First-principles data

Li2 Mg1 S2 Se2 Zr1 (P2/m) / DFT-HSE06 / computed energy gap 1.38 eV
Co1 Ir1 Sc1 Sn1 (F-43m), (110) surface plane, 4.4 Å thick film / DFT-r2SCAN / average nearest-neighbor distance ⟨dNN⟩ 2.556 Å / slab thickness between the outermost nuclei 2.530 Å / shortest interatomic distance 2.502 Å